Simulation summary

[DFT (r2SCAN)] Na6Al2As3P in Cm: D_calc = 2.622 g/cm³, mean NN distance = 2.677 Å, lattice parameter along the a axis = 15.13 Å, cell length b = 6.121 Å, c-axis length = 6.861 Å, β (conventional cell) = 116.8 °
[DFT (r2SCAN)] Pd4AlGa3 in Im-3m: D_calc = 9.529 g/cm³, mean NN distance = 2.656 Å, lattice parameter along the a axis = 6.133 Å, average distance between Al and its 8 nearest neighbours = 2.656 Å, average distance between Ga and its 8 nearest neighbours = 2.656 Å
[DFT-PBEsol] Bi2InTe3SeCl in Cm: D_calc = 7.070 g/cm³, mean NN distance = 2.902 Å, lattice parameter along the a axis = 13.62 Å, cell length b = 4.209 Å, c-axis length = 9.851 Å, β (conventional cell) = 121.0 °
[hybrid DFT (HSE06)] ordered Mo0.75W0.25O3 in Pm, monoclinic: D_calc = 4.905 g/cm³, mean NN distance = 1.757 Å, lattice parameter along the a axis = 3.970 Å, cell length b = 7.320 Å, c-axis length = 7.732 Å, β (conventional cell) = 90.01 °
[DFT (r2SCAN)] Sc2AuAl3 in R-3m, rhombohedral: D_calc = 5.694 g/cm³, mean NN distance = 2.807 Å, lattice parameter along the a axis = 5.362 Å, c-axis length = 12.92 Å, ⟨d⟩ from the Au site to its 6 NNs = 2.652 Å
[DFT (r2SCAN)] YCo4Ga in F-43m, -2% uniaxial strain along [001]: D_calc = 7.772 g/cm³, mean NN distance = 2.578 Å, shortest bond length from Co to its first coordination sphere = 2.446 Å, maximum distance from Co to its first-shell neighbors = 2.498 Å, mean transverse normal strain = 1.165 %
[DFT (r2SCAN)] CaCdZn5Se7 in R3m, rhombohedral: D_calc = 4.890 g/cm³, mean NN distance = 2.496 Å, lattice parameter along the a axis = 4.100 Å, c-axis length = 72.22 Å, ⟨d⟩ from the Ca site to its 4 NNs = 2.754 Å
[DFT (r2SCAN)] Ba2CaSe3 in P-3m1, trigonal: D_calc = 4.627 g/cm³, mean NN distance = 3.176 Å, lattice parameter along the a axis = 4.528 Å, c-axis length = 11.15 Å, ⟨d⟩ from the Se site to its 6 NNs = 3.211 Å
[DFT (r2SCAN)] PbGe9 in R3m: D_calc = 5.817 g/cm³, mean NN distance = 2.482 Å, lattice parameter along the a axis = 4.100 Å, c-axis length = 50.65 Å, ⟨d⟩ from the Pb site to its 4 NNs = 2.657 Å
[DFT (r2SCAN)] ZnAl2O4 spinel, -1% biaxial strain in the (001) plane: D_calc = 4.659 g/cm³, mean NN distance = 1.906 Å, shortest bond length from Al to its first coordination sphere = 1.900 Å, maximum distance from Al to its first-shell neighbors = 1.919 Å, out-of-plane strain ε⊥ for the (001) orientation = 1.083 % [experiment: unstrained ZnAl2O4 (Fd-3m): density 4.58 g/cm³ (293 K)]
[DFT (r2SCAN)] Sn5PbSiO8 in Imm2, orthorhombic: D_calc = 5.671 g/cm³, mean NN distance = 1.939 Å, lattice parameter along the a axis = 7.367 Å, cell length b = 7.480 Å, c-axis length = 10.17 Å, average distance between Sn and its 2 nearest neighbours = 2.070 Å
[DFT (r2SCAN)] BaSrO2 in Pbcm, 2 + 2 superlattice: D_calc = 5.692 g/cm³, mean NN distance = 2.594 Å, lattice parameter along the a axis = 7.417 Å, cell length b = 6.318 Å, c-axis length = 6.398 Å, average distance between Ba and its 6 nearest neighbours = 2.714 Å